First-principles data

formula	space group	system	functional	remark	result
NaSr2S2O9H	P3121	-	DFT-HSE06	-	calculated band gap 6.67 eV
ReMo3AsTe7	Pm	-	r²SCANh	-	formation energy -0.19 eV per atom
Nb3InO8	P-1	-	r²SCAN+rVV10	-	formation energy -2.65 eV per atom
DySbO3	Pnma	-	DFT-r2SCAN	-	density 7.50 g/cm³; energy above competing phases 156 meV/atom
ZnIr3Sc4Ba	P4/nmm	-	DFT-PBEsol	-	formation energy -0.71 eV per atom
WCo2N3	Imm2	-	DFT-r2SCAN	-	shear modulus 50 GPa; Young's modulus 135 GPa
Ca2Hf7O16	P-31m	-	DFT-r2SCAN	-	bulk modulus 191 GPa
Ti3Pt2CuInSn2	Imm2	(121) surface	DFT-r2SCAN	may be polar	surface energy 1.82 J/m²
Ba3GeNb32O56	P1	-	DFT-r2SCAN	-	volume 12.5 Å³ per atom
PaNdO4	R-3m	-	DFT-HSE06	4f levels left out	calculated least direct gap 5.12 eV
Zr5ThC3N3	P21/m	-	DFT-r2SCAN	-	density 7.87 g/cm³; cohesive energy 7.39 eV/atom; states at Fermi level 0.262 per eV per atom
Au8Ag7As	I4/mmm	-	DFT-r2SCAN	-	formation energy -0.02 eV per atom